DFT results

The (335) surface plane of nickel disilicide (NiSi$_2$) (fluorite structure, unreconstructed, terrace ending in a whole Si-Ni-Si layer, vicinal to (111), third lowest-energy edge termination in PBEsol at midway chemical potentials, whose least coordinated atom is Ni with 4 neighbours, with 1 fewer Si atom per period than the crystal and its terraces would have) was studied in LDA on rescaled PBEsol geometries (remark: not checked against measurements), where its surface energy γ (chemical potentials midway between the pure elements' limits) equals 1.62 J/m^2.

a free-standing (110) film of 4 cation layers cut from polar orthorhombic (Pca21) Hf0.5Zr0.5O2 (polar axis c, Hf and Zr in alternate planes, bare) was studied in HSE06 on r2SCAN+rVV10 geometries (remark: not checked against measurements), where its surface energy γ (mean of both faces) equals 1.51 J/m^2, its energy difference E − E$_m$ (m: bulk monoclinic P21/c phase) equals 934.8 meV per cation, its energy of the parent bulk crystal relative to the bulk monoclinic (P21/c) phase equals 67.1 meV per cation and its magnitude of the vacuum-level offset between the two faces equals 0.01 eV.

a freestanding (101)-oriented tetragonal HfO$_2$ (P42/nmc) thin film with a thickness of 5 cation layers (indexed on a 3.6 × 3.6 × 5.2 Å cell, at +1.5% biaxial strain, bare) was studied in r2SCAN+rVV10 (remark: not checked against measurements; it may have no barrier to the lower form; only metastable), where its surface energy γ (mean of both faces, relative to the equally strained crystal) equals 1.62 J/m^2, its energy difference ΔE relative to the undeformed monoclinic (P21/c) bulk crystal equals 604.8 meV per cation, its ΔE above the lowest-energy configuration found for the same film equals 31 meV per cation and its magnitude of the vacuum-level offset between the two faces equals 0.02 eV.

an isolated slab with 5 metal-atom layers built from bulk antipolar Pbca ZrO$_2$ in the (010) orientation (indexed on a 10.1 × 5.3 × 5.1 Å cell, bare) was studied in PBEsol on r2SCAN+rVV10 geometries (remark: not checked against measurements), where its surface energy γ (mean of both faces) equals 1.58 J/m^2, its energy difference E − E$_m$ (m: bulk monoclinic P21/c phase) equals 545.2 meV per cation, its energy of the parent bulk crystal relative to the bulk monoclinic (P21/c) phase equals 41.0 meV per cation and its magnitude of the vacuum-level offset between the two faces equals 0.00 eV.

The (11$\bar{2}$4) surface plane of titanium (Ti) (P6$_3$/mmc) (unreconstructed, vicinal to (0001)) was studied in RPBE on rescaled PBEsol geometries (remark: not checked against measurements), where its surface energy γ equals 1.92 J/m^2. When Ti (Im-3m) is measured, the mean surface energy is 1.7 J/m² (high temperature, near melting point).

a self-standing TiO$_2$(001) film of 4 cationic layers derived from the bulk brookite structure (indexed on a 9.2 × 5.4 × 5.1 Å cell, bare) was studied in LDA on r2SCAN+rVV10 geometries (remark: not checked against measurements), where its surface energy γ (mean of both faces) equals 1.33 J/m^2 and its magnitude of the vacuum-level offset between the two faces equals 0.00 eV.

a (11$\bar{2}$0)-oriented Ni$_2$Al$_3$ surface (P$\bar{3}$m1) (axes: 4.0 × 4.0 × 4.9 Å) was studied in rev-vdW-DF2 (remark: not checked against measurements), where its surface energy γ equals 1.83 J/m^2.

an isolated Al$_2$O$_3$(100) slab of 6 cation layers built from the θ phase (C2/m) (indexed on a 11.8 × 2.9 × 5.6 Å cell, at -2% biaxial strain, bare) was studied in HSE06 on r2SCAN+rVV10 geometries (remark: not checked against measurements), where its surface energy γ (mean of both faces, relative to the equally strained crystal) equals 0.59 J/m^2, its energy relative to the bulk α (corundum, R-3c) phase without strain equals 162.9 meV per cation, its energy of the equally strained crystal that it was cut from relative to the bulk α (corundum, R-3c) phase without strain equals 67.6 meV per cation and its magnitude of the vacuum-level offset between the two faces equals 0.00 eV.

Within RPBE//rev-vdW-DF2, the (102) surface plane of dinickel silicide (Ni$_2$Si) (Pnma) (outer planes as cut: Si/Si/Si/Ni at depths of 0.0/0.1/0.2/0.4 Å, axes: 5.0 × 3.7 × 7.0 Å) (remark: not checked against measurements) is found to have a surface energy γ (at mid-range chemical potentials) of 1.80 J/m^2.

a free-standing rutile (P42/mnm) SnO$_2$(110) slab with 4 cation layers (2×1 cell, with 2 × (O replaced by 2 F) on each face per 43 Å² cell) was studied in r2SCAN+rVV10 (remark: not checked against measurements), where its surface energy γ (mean of both faces, relative to the crystal and free HF and H2O at 0 K) equals 0.05 J/m^2, its energy relative to the bulk rutile (P42/mnm) phase and free HF and H2O at 0 K equals 18.0 meV per cation, its substitution energy per O replaced with 2 F, relative to the clean slab, with HF as reactant and H$_2$O as by-product (negative if exothermic) equals -1.961 eV, its magnitude of the vacuum-level offset between the two faces equals 0.00 eV and its change in ionization potential relative to the bare film (from the bulk VBM, averaged over both surfaces) equals 1.56 eV.